{"formula": "In-Ga-O in the amorphous phase (In:Ga at. ratio 3:1)", "case": "In atom (bonded to 5 O and 1 H; to 6 O without the defect; 1.93 Å from the defect) at an O vacancy holding two H (charge 0; as two H on metals; the missing O was bonded to 4 In; nearest metals In at 2.2 Å, In at 2.2 Å, In at 2.2 Å, In at 2.4 Å and In at 3.7 Å)", "xc": "DFT-r2SCAN", "remark": "not checked against measurements; a learned potential made the glass; with the core hole its sign may differ", "initial-state In 1s binding-energy shift (relative to its element's mean in the defect-free film) [eV]": 0.31, "initial-state In 1s binding-energy shift (relative to the same atom without the defect) [eV]": 0.37}
{"formula": "amorphous In-Ga oxide (In:Ga = 1:5)", "case": "In atom (bonded to 6 O; 3.52 Å from the defect) at an O vacancy holding one H (charge -1; as H on metal; the missing O was bonded to 3 Ga; nearest metals Ga at 2.0 Å, Ga at 2.2 Å, Ga at 2.2 Å, Ga at 3.4 Å and In at 3.5 Å)", "xc": "DFT-r2SCAN", "remark": "not checked against measurements; a learned potential made the glass; it may ionize in a larger cell; metals trap two of the electrons, and in HSE06 such forms are almost never as stable as charge +1; without the cell's charged background, about 0.2 eV higher per unit of positive charge; with the core hole its sign may differ", "initial-state In 1s binding-energy shift (relative to its element's mean in the defect-free film) [eV]": -0.17, "initial-state In 1s binding-energy shift (relative to the same atom without the defect) [eV]": -0.42}
{"formula": "In-Zn-O in the amorphous phase (In:Zn at. ratio 1:5)", "case": "In atom (bonded to 5 O; to 6 O without the defect; 2.82 Å from the defect) at interstitial H (charge -1; as H on metal; nearest metals Zn at 1.7 Å, In at 1.9 Å, In at 2.8 Å, Zn at 2.8 Å and Zn at 2.9 Å)", "xc": "DFT-r2SCAN", "remark": "not checked against measurements; a learned potential made the glass; usually not the lowest form at this charge; without the cell's charged background, about 0.2 eV higher per unit of positive charge; with the core hole its sign may differ", "initial-state In 1s binding-energy shift (relative to its element's mean in the defect-free film) [eV]": -0.01, "initial-state In 1s binding-energy shift (relative to the same atom without the defect) [eV]": -0.02}
{"formula": "amorphous In2O3", "case": "In atom (bonded to 5 O; 2.97 Å from the defect) at interstitial H (charge -1; as a hydroxyl; nearest metals In at 2.4 Å, In at 2.5 Å, In at 2.7 Å, In at 2.9 Å and In at 2.9 Å)", "xc": "DFT-r2SCAN", "remark": "not checked against measurements; a learned potential made the glass; it may ionize in a larger cell; metals trap two of the electrons, and in HSE06 such forms are almost never as stable as charge +1; includes a lasting rearrangement of the glass; without the cell's charged background, about 0.2 eV higher per unit of positive charge; with the core hole its sign may differ", "initial-state In 1s binding-energy shift (relative to its element's mean in the defect-free film) [eV]": 0.21, "initial-state In 1s binding-energy shift (relative to the same atom without the defect) [eV]": 0.15}
{"formula": "a-InGaZnO (In:Ga:Zn = 3:1:1)", "case": "In atom (with a share of the trapped electrons; neighbours O at 2.05, 2.14, 2.26 and 2.26 Å; nearest metal In at 3.01 Å; 1.89 Å from the defect) at an O vacancy (charge 0; the missing O was bonded to 3 In; nearest metals In at 1.7 Å, In at 1.9 Å, In at 2.0 Å, In at 3.6 Å and Zn at 3.7 Å)", "xc": "DFT-r2SCAN", "remark": "not checked against measurements; a learned potential made the glass; with the core hole its sign may differ", "initial-state In 1s binding-energy shift (relative to its element's mean in the defect-free film) [eV]": 0.53, "initial-state In 1s binding-energy shift (relative to the same atom without the defect) [eV]": 0.56}
{"formula": "In-Zn-O in the amorphous phase (In:Zn at. ratio 1:1)", "case": "In atom (with a share of the trapped electrons; neighbours O at 2.17, 2.18, 2.28, 2.31 and 2.44 Å; nearest metal In at 2.78 Å; 4.45 Å from the defect) at interstitial H (charge -1; as a hydroxyl; nearest metals In at 2.5 Å, In at 2.5 Å, In at 2.7 Å, Zn at 2.8 Å and In at 2.9 Å)", "xc": "DFT-r2SCAN", "remark": "not checked against measurements; a learned potential made the glass; it may ionize in a larger cell; metals trap two of the electrons, and in HSE06 such forms are almost never as stable as charge +1; without the cell's charged background, about 0.2 eV higher per unit of positive charge; with the core hole its sign may differ", "initial-state In 1s binding-energy shift (relative to its element's mean in the defect-free film) [eV]": 0.31, "initial-state In 1s binding-energy shift (relative to the same atom without the defect) [eV]": 0.08}
{"formula": "a-InGaZnO (In:Ga:Zn = 2:3:1)", "case": "In atom (neighbours O at 2.16, 2.20, 2.21, 2.22 and 2.49 Å; H at 1.81 Å; nearest metal Ga at 3.02 Å; 1.81 Å from the defect) at an O vacancy with one H 2.1 Å away (charge -1; as H on metal; the missing O was bonded to 1 In and 2 Ga; the metals nearest to the vacant site are Ga at 1.6 Å, Ga at 1.6 Å, In at 2.3 Å, Ga at 3.5 Å and Ga at 3.8 Å)", "xc": "DFT-r2SCAN", "remark": "not checked against measurements; a learned potential made the glass; metals trap two of the electrons, and in HSE06 such forms are almost never as stable as charge +1; without the cell's charged background, about 0.2 eV higher per unit of positive charge; with the core hole its sign may differ", "initial-state In 1s binding-energy shift (relative to its element's mean in the defect-free film) [eV]": 0.31, "initial-state In 1s binding-energy shift (relative to the same atom without the defect) [eV]": -0.30}
{"formula": "a-InGaZnO (In:Ga:Zn = 4:1:1)", "case": "In atom (bonded to 5 O; 3.10 Å from the defect) at an O vacancy with one H 4.0 Å away (charge -1; as H on metal; the missing O was bonded to 4 In; the metals nearest to the vacant site are In at 1.7 Å, In at 1.9 Å, In at 2.0 Å, Zn at 3.7 Å and Ga at 3.8 Å)", "xc": "DFT-r2SCAN", "remark": "not checked against measurements; a learned potential made the glass; metals trap two of the electrons, and in HSE06 such forms are almost never as stable as charge +1; without the cell's charged background, about 0.2 eV higher per unit of positive charge; with the core hole its sign may differ", "initial-state In 1s binding-energy shift (relative to its element's mean in the defect-free film) [eV]": 0.24, "initial-state In 1s binding-energy shift (relative to the same atom without the defect) [eV]": -0.02}
{"formula": "a-InGaZnO (In:Ga:Zn = 3:2:1)", "case": "In atom (bonded to 4 O; 3.29 Å from the defect) at an O vacancy holding one H (charge +1; as H on metal; the missing O was bonded to 1 In, 2 Ga and 1 Zn; nearest metals Ga at 1.9 Å, In at 2.4 Å, Zn at 2.5 Å, Ga at 2.6 Å and Ga at 3.5 Å)", "xc": "DFT-r2SCAN", "remark": "not checked against measurements; a learned potential made the glass; without the cell's charged background, about 0.2 eV higher per unit of positive charge; with the core hole its sign may differ", "initial-state In 1s binding-energy shift (relative to its element's mean in the defect-free film) [eV]": 0.44, "initial-state In 1s binding-energy shift (relative to the same atom without the defect) [eV]": 0.01}
{"formula": "amorphous InGaZnO4 (cooled at 270 K/ps)", "case": "In atom (bonded to 6 O; 3.20 Å from the defect) at an O vacancy with one H 4.0 Å away (charge +1; as H on metal; the missing O was bonded to 1 In and 2 Zn; the metals nearest to the vacant site are Zn at 1.8 Å, In at 2.2 Å, Zn at 2.3 Å, In at 2.8 Å and Ga at 3.1 Å)", "xc": "DFT-r2SCAN", "remark": "not checked against measurements; a learned potential made the glass; includes a lasting rearrangement of the glass; without the cell's charged background, about 0.2 eV higher per unit of positive charge; with the core hole its sign may differ", "initial-state In 1s binding-energy shift (relative to its element's mean in the defect-free film) [eV]": 0.40, "initial-state In 1s binding-energy shift (relative to the same atom without the defect) [eV]": 0.27}
{"formula": "a-InGaZnO (In:Ga:Zn = 5:1:6)", "case": "In atom (bonded to 5 O; 3.33 Å from the defect) at interstitial H (charge +1; as a hydroxyl; nearest metals Ga at 2.4 Å, In at 2.6 Å, Zn at 2.9 Å, In at 3.1 Å and In at 3.2 Å)", "xc": "DFT-r2SCAN", "remark": "not checked against measurements; a learned potential made the glass; without the cell's charged background, about 0.2 eV higher per unit of positive charge; with the core hole its sign may differ", "initial-state In 1s binding-energy shift (relative to its element's mean in the defect-free film) [eV]": 0.10, "initial-state In 1s binding-energy shift (relative to the same atom without the defect) [eV]": 0.11}
{"formula": "In-Ga-O in the amorphous phase (In:Ga at. ratio 1:1)", "case": "In atom (bonded to 6 O; 2.49 Å from the defect) at interstitial H (charge -1; as a hydroxyl; nearest metals In at 2.5 Å, In at 2.5 Å, In at 2.6 Å, In at 2.8 Å and Ga at 3.0 Å)", "xc": "DFT-r2SCAN", "remark": "not checked against measurements; a learned potential made the glass; metals trap two of the electrons, and in HSE06 such forms are almost never as stable as charge +1; includes a lasting rearrangement of the glass; without the cell's charged background, about 0.2 eV higher per unit of positive charge; with the core hole its sign may differ", "initial-state In 1s binding-energy shift (relative to its element's mean in the defect-free film) [eV]": 0.05, "initial-state In 1s binding-energy shift (relative to the same atom without the defect) [eV]": 0.44}